First-principles data

| Crystal | Symmetry | System | Method | Remark | Result |
|---|---|---|---|---|---|
| fluorinated β-Ga2O3(010), with 11.6 F per nm² | - | reaction Ga(SCH3)2* + F* + CH3SH(g) → Ga(SCH3)3* + HF(g) at a top Ga atom (originally bonded to 3 F and 2 O), 1.37 nm² cell | ωB97M-V//r²SCAN+rVV10 | not checked against measurements; a state may be metastable; the surface is metastable, as it has a lower form | reaction energy of the ligand's uptake 0.17 eV |
| Sc5Si3 | P63/mcm, hexagonal | - | rev-vdW-DF2 | - | maximum phonon frequency without LO-TO splitting 346 1/cm; E_ZPE 0.040 eV/atom; vibrational contribution to the molar entropy at 298 K, per mole of formula units 214.0 J/(mol K) |
| gas-phase dissociative electron attachment e⁻ + ZnEt(NEt2) → Zn(NEt2) + C2H5⁻ | - | - | PBE0-D3(BJ)//ωB97X-D3(BJ) | not checked against measurements | thermochemical threshold at 0 K 3.29 eV |
| amorphous HfO2 with 6.7 OH per nm², carrying the product of O-H* + RuO4 → O-RuO3(OH)* | - | H2 adsorbed, 1.19 nm² cell | rev-vdW-DF2//r²SCAN+rVV10 | not checked against measurements; one patch of a glass that a learned potential made | energy change on adsorption of the intact molecule (negative if bound) -0.11 eV |
| Se vacancy (V_Se) in an unsupported GaSe monolayer | - | - | r²SCAN+rVV10 + SOC | such values missed their lab check | transition level ε(0/−) measured from the VBM 1.92 eV; transition level ε(0/−) measured down from the CBM 0.65 eV; ε(0/-1) − E_vac -4.14 eV; transition level ε(−/2−) measured from the VBM 2.65 eV; transition level ε(−/2−) measured down from the CBM -0.08 eV; ε(-1/-2) − E_vac -3.41 eV |
| α-cristobalite SiO2(101) with 4.9 single silanols per nm² | - | O atom (in C3H9O3Si; bonded to O and Si; accepting an H bond from O) of the adsorbed product of the step O-SiMe3* + O3 → O-SiMe2(OOOMe)* (earlier: SiMe3(NMe2) binds at O-H and loses NMe2 as HNMe2), coverage 0.61 per nm² | r²SCAN ΔSCF on r²SCAN+rVV10 geometries | not checked against measurements; the product may have lower forms | O 1s initial-state shift vs O bound to O in gaseous O3 -0.97 eV |
| gas-phase protolysis MoOCl4 + (CH3)3CNH2 → MoO((CH3)3CNH)Cl3 + HCl | - | - | transition-state theory with Eckart tunneling on PW6B95-D3(BJ)//ωB97X-D3(BJ) | the same calculation in ωB97M-V missed its lab check on rates | log₁₀[k_∞(100 °C)/(cm³ molec⁻¹ s⁻¹)] -19.2; log₁₀[k_∞(200 °C)/(cm³ molec⁻¹ s⁻¹)] -18.4; log₁₀[k_∞(300 °C)/(cm³ molec⁻¹ s⁻¹)] -17.9; log₁₀[k_∞(400 °C)/(cm³ molec⁻¹ s⁻¹)] -17.4 |
| an adlayer of MoCp on Mo/N-terminated β-Mo2N(001) | - | 1.08 nm² cell | rev-vdW-DF2 | - | work function at an adsorbate density of 4.6 nm⁻² 3.39 eV; mean Bader charge per adsorbate at 4.6 per nm² -0.02 e |
| bare Ru(0001) slab | - | HfCl4 adsorbed on a full inhibitor layer of pentanenitrile (bound by BuCN → C5H8N* + ½ H2; 2.5 per nm²), 1.57 nm² cell, gas at 10 Pa | transition-state theory on rev-vdW-DF2//r²SCAN+rVV10 | not checked against measurements; the inhibitors move aside, over an unknown barrier; with estimated vibrations | log10 of the equilibrium fractional coverage of the molecular (non-dissociated) precursor state at 250 °C, ignoring its reactions 0.0 |
| Si(001)-(2×1):Cl with a single C atom directly beneath the reaction site | - | reaction SiH4(g) + Cl* → H* + SiH3Cl(g) (exchange with a surface group; the two bonds swap partners) at a surface Si atom, 2.36 nm² cell | rev-vdW-DF2//r²SCAN+rVV10 | not checked against measurements | activation barrier relative to the adsorbed state 1.41 eV; transition-state energy relative to the separated reactants 1.27 eV; reverse barrier from the adsorbed products 1.53 eV; overall barrier height, largest energy difference between any state and a later, higher one, counting desorption 1.41 eV |
| gaseous IrOCl3 | - | name: trichlorooxoiridium | ωB97M-V//ωB97X-D3(BJ) | a ground state's spin is unsure | change in anion energy upon geometry optimization from the neutral structure -0.94 eV |
| oxygen vacancy near the a-Al2O3/a-InGaZnO4 interface | - | 0.4 Å into the amorphous Al2O3 from interface 2, total charge 0, reaction: the O vacancy + H2 → 2 H on its cations | HSE06 + transition-state theory with a kT/h prefactor | one path at one site in one model; the H2 is bound to the site; not checked against measurements | log10(k_reverse [s⁻¹]) at 125 °C, incl. ZPE 1.1; log10(k_reverse [s⁻¹]) at 400 °C, incl. ZPE 6.2 |